First-principles data

formula  case  functional  remark  transition level above valence band of β-Ga2O3 (+1/0) [eV]  transition level below conduction band of β-Ga2O3 (+1/0) [eV]  transition level above valence band of amorphous SiO2 (+1/0) [eV]  transition level below conduction band of amorphous SiO2 (+1/0) [eV]
V_O near the a-SiO₂/β-Ga₂O₃(2̄01) interface  1.7 Å into the β-Ga2O3 from interface 1, at a site bonded to 3 Ga  HSE06  one site in one model; a metastable level; this method missed its lab check  2.84  1.35  3.69  3.78